Computed values

Calculations on a B dopant on a Si site next to a P dopant on a Si site in 4H-SiC (4H polytype, charge 0, on the Si site with 4 C at 1.89 to 1.90 Å and the Si site with 4 C at 1.88 to 1.89 Å) with r²SCAN yield a Bader charge of C (one atom 1.0 Å from the defect's centre) of -2.28 e, a Bader charge of C (one atom 2.0 Å from the defect's centre) of -2.60 e, a Bader charge of C (mean over 2 atoms 2.4 Å from the defect's centre) of -2.48 e, a Bader charge of Si (mean over 3 atoms 2.6 Å from the defect's centre) of 2.71 e, a Bader charge of C (mean over 2 atoms 2.9 Å from the defect's centre) of -2.58 e and a Bader charge of C (one atom 3.2 Å from the defect's centre) of -2.46 e.

Calculations on (cyclopentadienyl)tris(dimethylamido)hafnium adsorbed on a full inhibitor layer of 1,2,4-triazole (bound by triazole + NH2* → C2H2N3* + NH3; 3.4 per nm²), less one molecule per cell, on amorphous Si3N4 with 4.3 NH2 and 4.3 NH per 100 Å² of surface (surface cell area 1.16 nm²) with transition-state theory on HSE06-D3(BJ)//r2SCAN+rVV10 (remark: not checked against measurements; one patch of a glass that a learned potential made; the slab has a lower form; with estimated vibrations) yield a Arrhenius activation energy of molecular desorption (250 °C) of 1.13 eV, a log10 of the rate constant of molecular desorption in s⁻¹ (150 °C) of 5.7, a log10 of the rate constant of molecular desorption in s⁻¹ (250 °C) of 8.3 and a log10 of the rate constant of molecular desorption in s⁻¹ (350 °C) of 10.0.

With r²SCAN, we obtain for an O atom (bonded to 1 In, 2 Ga and 1 Zn; 3.22 Å from the defect) at interstitial H (charge -1; as H on metal; nearest metals Zn at 1.9 Å, In at 1.9 Å, Ga at 2.6 Å, In at 2.8 Å and Zn at 2.8 Å) in a-InGaZnO (In:Ga:Zn = 1:3:2) (remark: not checked against measurements; a learned potential made the glass; usually not the lowest form at this charge; includes a lasting rearrangement of the glass; without the cell's charged background, about 0.2 eV higher per unit of positive charge; with the core hole its sign may differ) an initial-state O 1s binding-energy shift (relative to its element's mean in the defect-free film) of 0.22 eV and an initial-state O 1s binding-energy shift (relative to the same atom without the defect) of 0.14 eV.

Calculations on gaseous Ni(CO)(NCMe) (name: (acetonitrile)(carbonyl)nickel) with ωB97M-V//ωB97X-D3(BJ) (remark: not checked against measurements) yield an adiabatic electron affinity of 0.17 eV.

Calculations on the reaction Co(CH3C(O)CHC(CH2)O)(acac)* → Co(acac)* + CH3C(O)CHC(CH2)O* on Si-terminated CoSi2(111) (acac: acetylacetonate) with harmonic transition-state theory on rev-vdW-DF2 (remark: this method missed its lab check on barriers; the barrier may be too low, as DFT didn't follow the whole path; the barrier may be far too high, as the path may not begin at the reactant's lowest pose) yield a log10 of the forward rate constant in s⁻¹ (200 °C) of 9.5, a log10 of the forward rate constant in s⁻¹ (300 °C) of 10.1, a log10 of the forward rate constant in s⁻¹ (400 °C) of 10.5 and a log10 of the backward rate constant in s⁻¹ (300 °C, per site at unit coverages) of 4.0.

Calculations on interstitial Ni in c-BN (within the relaxation time approximation at 300 K, 1 × 10^20 defects per cm^3, each with charge +2 and 2 unpaired electrons, no scattering by free carriers) with PBEsol (partly with r2SCAN force constants) + T-matrix and Boltzmann transport (remark: the same calculation in r2SCAN missed its lab check on dopants that give free carriers; the defect's scattering is probably a little low; leaves out scattering by the defect's spin or reorientation; rough, as a distortion around the defect is nearly unstable) yield a phonon frequency (below which 50% of the heat is carried) of 8.6 THz and a phonon mean free path (below which 50% of the heat is carried) of 91 nm.

With ωB97M-V//ωB97X-D3(BJ), we obtain for the gas-phase dissociative electron attachment e⁻ + MoO2Cl(OiPr) → MoO2Cl⁻ + OiPr (remark: not checked against measurements; a ground state's spin is unsure) a thermochemical threshold energy at 0 K of 1.63 eV.

Calculations on a substrate-free layer, 1.1 nm thick, parallel to the (100) plane of Mo in Im-3m (thickness of 7 atomic planes) with r²SCAN (remark: not checked against measurements; magnetic here, unlike the bulk, perhaps spuriously) yield an excess energy over the bulk crystal (0 K) of 0.628 eV/atom and an excess energy per nominal surface area (0 K) of 3.54 J/m².

Calculations on the N dopant at the O site of amorphous Ga-Zn-O with cation ratio Ga:Zn = 1:2 (n-type limit (EF at the CBM), chemical potentials set by ½N2 and ½O2, original first shell of the O site: Ga at 1.82 Å, Zn at 1.92 and 1.99 Å) with HSE (remark: a learned potential made the glass; not checked against measurements, and a related check on crystals missed; a single hole may be bound too weakly; one site in one model) yield a formation energy (charge 0) of 4.45 eV.

Calculations on gaseous FeI(CO)4 (name: tetracarbonyliodoiron) with r2SCAN-D4//ωB97X-D3(BJ) (remark: not checked against measurements; the double hybrid and the other functionals disagree; probably a little low, as the bonds to iodine come out too short) yield a vertical electron affinity of 2.17 eV and an anion vertical detachment energy of 3.49 eV.

Calculations on an O atom (bonded to 1 In, 2 Ga and 1 Zn at 1.85 to 2.42 Å) in amorphous In-Ga-Zn oxide (In:Ga:Zn = 1:2:1) (defect-free, quenched sample 4) with r2SCAN with semicore states (remark: such values missed their lab check; a learned potential made the glass) yield a quadrupole coupling C_Q of ¹⁷O of -3.47 MHz.

Calculations on oxygen-deficient Al-doped rutile TiO2 (2 Ti-site Al and 1 O vacancy in 8 f.u.) (monodomain (001) epilayer, +2% biaxial strain, most stable arrangement identified, sp. gr. Cm, ideal rutile crystal axes a ≤ b, constant-strain conditions at 0 K) with r2SCAN+rVV10 with PBEsol's Born charges and ε∞ (remark: this method missed its lab check; r2SCAN+rVV10 missed a lab check of how strain shifts anatase's soft mode; undoped rutile TiO2 comes out much too soft) yield a polarization induced by 1 MV/cm (normal to the film, in the softer sense) of 6.60 μC/cm² and an energy density stored at 1 MV/cm (normal to the film, in the softer sense) of 3.28 J/cm³.

With HSE06 on r2SCAN geometries, we obtain for a Ga atom (bonded to 4 O; 3.32 Å from the defect) at an O vacancy holding one H (charge +1; as H on metal; the missing O was bonded to 2 In, 1 Ga and 1 Zn; nearest metals Ga at 1.8 Å, Zn at 2.2 Å, In at 2.6 Å, In at 2.8 Å and Ga at 3.3 Å) in a-InGaZnO4 model prepared by cooling at 270 K/ps (remark: such values missed their lab check; a learned potential made the glass) a quadrupole coupling C_Q of ⁷¹Ga of 14.1 MHz.

With r²SCAN, we obtain for substitutional bismuth on an tantalum site in a-Ta2N (unweighted average over sites) (remark: not checked against measurements; a learned potential made the glass) a substitution energy (against bulk Bi and bulk Ta) of 3.36 eV.

Calculations on a Ni dopant on a Sn site in rutile SnO2 (direction-averaged, at a neutral defect density of 1e20 cm^-3) with HSE06 (partly with r2SCAN force constants) + T-matrix and Boltzmann transport (remark: the same calculation in r2SCAN missed its lab check) yield a lattice thermal conductivity at 200 K of 62.2 W/(m K), a lattice thermal conductivity at 400 K of 29.4 W/(m K) and a lattice thermal conductivity at 600 K of 19.3 W/(m K).

Calculations on Ta(110) with one Ta atom 4.6 Å below the surface replaced by Si with rev-vdW-DF2 (remark: this method missed its lab check on pure metals) yield a substitution energy (Si taken from solid Si, Ta returned to solid Ta) of -0.54 eV.

With PBEsol with a finer k-mesh on r2SCAN+rVV10 geometries, we obtain for the short-circuited TaN(111)/Pca2_1-HfO2(001)/TaN(111) heterostructure with each electrode terminated by its N plane (d = 8 cation planes, B1-phase TaN strained to be commensurate with the film, one domain, abrupt junctions, P referred to the cubic fluorite parent phase) (remark: the same calculation in r2SCAN+rVV10 missed its lab check; an electrode reconstructed; includes any change in the interface's bonding) a change in the electron barrier on polarization switching (pointing away from the electrode minus toward it) of -1.41 eV.

Calculations on Ge-doped t-ZrO2 (P42/nmc, 6.25% Ge on cation sites) (polar-phase (111) in-plane lattice, ε∥ = -2%, this phase in its lowest-energy epitaxial orientation, single quasirandom Zr30Ge2O64 supercell) with r²SCAN (remark: not checked against measurements; the tetragonal cell is distorted, and is tetragonal only on average) yield a theoretical band gap (counting any defect levels) of 4.70 eV.

Calculations on the reaction in water of the NH2O⁻ anion with the silicon nitride model compound Si(NH2)3-NHSiH3 to break the Si–N bond (plus 3 explicit H2O, etchant conc. 1 M, proceeding associatively) with ωB97M-V/SMD//B3LYP-D4 (remark: this method missed its lab check; in ωB97M-V/SMD it lies below a neighboring minimum, so is no barrier from that side) yield a Gibbs energy of the third transition state relative to the separated reactants (Si-N breaks, 25 °C) of 49.0 kJ/mol.

Calculations on gaseous WCl3(NH2) (name: amidotrichlorotungsten) with ωB97M-V//ωB97X-D3(BJ) (remark: the singlet is spin-contaminated, so the true gap is probably about twice this) yield an electronic energy of the singlet relative to the triplet of 0.24 eV.

With ωB97X-D3(BJ), we obtain for the product complex of the gas-phase abstraction Ni(acac)2 + OH → Ni(CH3C(O)CHC(CH2)O)(acac) + H2O (quartet; acac: acetylacetonate) a Ni-O distance (additional bond between the two reactants) of 2.20 Å, a Ni-O Mayer bond order (additional bond between the two reactants) of 0.32, a total Hirshfeld charge on the first reactant's atoms of 0.06 e and a net spin population on the first reactant's atoms of 2.97.

Calculations on the reaction (O)2HfCl2* + H2O → (O)2HfCl(OH)* + HCl (co-reactant's ligand exchange; following O-H* + HfCl4 → O-HfCl3* + HCl and then O-H* + O-HfCl3* → (O)2HfCl2* + HCl; the grafted Hf is bonded to two O and one OH of the surface) on amorphous SiO2 with 4.1 OH per nm² (1.45 nm² cell) with ωB97M-V//r2SCAN+rVV10 (remark: not checked against measurements; one patch of a glass that a learned potential made) yield an adsorption energy before reaction (negative if bound) of -1.11 eV, a reaction energy (from the separated reactants to the separated products) of 0.36 eV, a reaction energy (from the separated reactants to the separated products, at the best site found) of 0.25 eV, a reaction energy (from the separated reactants to the adsorbed products, before desorption) of -0.10 eV and a desorption energy of the gaseous product of 0.46 eV.

Calculations on AlMe3 adsorbed on bare tetragonal W2N(001), of the β-Mo2N type (molecular adsorption, coverage 0.68 nm⁻²) with r2SCAN+rVV10 (remark: the surface is metastable, as it has a lower form) yield a deformation energy of the surface of 0.55 eV, a deformation energy of the adsorbate of 4.07 eV, an interaction energy of the deformed adsorbate and surface of -7.72 eV and a nonlocal dispersion term of the adsorption energy of -0.65 eV.

With detailed balance with unit sticking on r2SCAN+rVV10//rev-vdW-DF2, we obtain for AlF2I on the mixed aluminum/iridium-terminated IrAl (110) surface (remark: the same calculation in rev-vdW-DF2 missed its lab check on binding energies; a pose with a barely broken bond is lower; some starts fell apart, so it may be short-lived) a log10 of the desorption rate constant in s⁻¹ (200 °C) of -13.3, a log10 of the desorption rate constant in s⁻¹ (300 °C) of -8.0 and a log10 of the desorption rate constant in s⁻¹ (400 °C) of -4.3.

With r²SCAN, we obtain for polar orthorhombic (Pca21) ZrO2 with Ba on 3.12% of the cation sites and compensating vacancies on 1.56% of the O sites ((001) film at -2% biaxial strain, one quasi-random Zr31BaO63 cell) (remark: not checked against measurements) a lattice constant a of 5.202 Å, a lattice constant b of 4.973 Å and a lattice constant c of 5.192 Å.

With PBEsol on HSE06 geometries, we obtain for a vacancy of P in zinc-blende InP in F-43m (charge 0, spin 1/2, about D2d symmetry) (remark: this charge is never the stable one; a mean over unlike nuclei or directions) a net spin on all the In atoms of 0.56 electrons and a net spin on all the P atoms of 0.44 electrons.

With B2GP-PLYP-D3(BJ)//ωB97X-D3(BJ), we obtain for the gas-phase dissociative electron attachment e⁻ + Zr(OEt)3 → Zr(OEt)2⁻ + OEt (remark: not checked against measurements; a structure keeps a stray imaginary mode) a thermochemical threshold energy at 0 K of 4.64 eV.

With rev-vdW-DF2, we obtain for SiMe3(NHSiMe3) adsorbed on bare W(110) (molecular adsorption, coverage 0.88 nm⁻²) (remark: the same calculation in r2SCAN+rVV10 missed its lab check; at best metastable, as a reacted form is lower in r2SCAN+rVV10) an adsorption energy (negative if bound) of -0.76 eV.

With r2SCAN+rVV10, we obtain for La,F-codoped t-HfO2 (P42/nmc) with 12.5% La on the cation sublattice and 6.25% F on the anion sublattice (zero external stress, random alloy modelled by one Hf28La4O60F4 SQS) (remark: this method missed its lab check; the tetragonal cell is distorted, and is tetragonal only on average) an energy relative to the polar Pca21 phase of 15.6 meV per formula unit.

Calculations on N on O's site in amorphous In-Ga-Zn oxide (In:Ga:Zn = 4:2:3) (charge -1, as a nitride ion, with N bonded to Ga at 1.82 Å, Zn at 1.89 Å, Zn at 1.93 Å, In at 2.15 Å) with r²SCAN (remark: a learned potential made the glass) yield a highest harmonic wavenumber of the defect's atoms, with the host held of 786 cm-1 and a Bader charge of that N of -1.56 e.

Calculations on fluorinated wurtzite-type ZnO(10-10) (restructured, F-bearing) after a surface HF uptake of 0.7 molecules/nm² (1.34 nm² supercell) with r2SCAN+rVV10 (remark: a rebuilt layer, which a real surface needn't reach) yield a mean Bader charge (added F bonded to 3 Zn, with at least one of those over 0.6 Å above it) of -0.79 e and a mean F-Zn bond length (added F bonded to 3 Zn, with at least one of those over 0.6 Å above it) of 2.109 Å.

With r²SCAN, we obtain for Cl substituting for Co at the coincidence interface of B20 CoSi(001) with Ta-terminated WC-type TaN(0001) (solute on the most open Co site, one per 1.54 nm², 8:21 cell match, 0° rotation, TaN strain -0.5% and -1.5%) (remark: not checked against measurements; an idealized interface, with no sites tried inside the TaN; the host has moments that may be an artifact; the interface was relaxed in a higher electronic state) a segregation energy from a substitutional site in bulk CoSi (negative if bound) of -2.76 eV.